Calculated properties

hexagonal LaPtPdIn [P-6m2, No. 187], Ag on the Pt site, 1-in-8 replacement; HSE; density of states N(E) averaged over approximately E_F ± 0.4 eV 0.410 states/eV per atom
tetragonal RhPtPd6 [P4/mmm, No. 123]; BEEF-vdW; density of states N(E) averaged over approximately E_F ± 0.4 eV 1.650 states/eV per atom
monoclinic PbTi3O7 [P2_1/m, No. 11], Au on the Pb site, 1-in-4 replacement; GGA-PBEsol (remark: doubtful: the moment doesn't fit the electron count, so bands are partly filled on this k-mesh); cell spin magnetic moment 0.778 Bohr magnetons; maximum local spin moment 0.351 Bohr magnetons
H6PNO4 [I-42d], Ge substituting for P, 1 in 4; mBEEF (remark: doubtful: the cell's symmetry or starting geometry may have kept it from a lower structure); ΔE_sub 4.14 eV
Co [Fm-3m], (111) surface, 8.0 Å film; r²SCAN; workfunction 5.12 eV; vs observed: Co (fcc, Fm-3m): work function 5 eV
orthorhombic La3RhAu [Cmcm, No. 63]; BEEF-vdW (remark: doubtful: it includes the strain energy of another functional's geometry); formation energy from the elements -0.66 eV atom⁻¹
triclinic ScSe2 [P-1, No. 2], two-dimensional (2D) nanosheet, 2-layer stack; rVV10; EA 4.95 eV
tetragonal Sr4Mg3Ag(110) slab [P4/mmm, No. 123], 5.7 Å thin film; r²SCAN+rVV10; theoretical E_gap 0.00 eV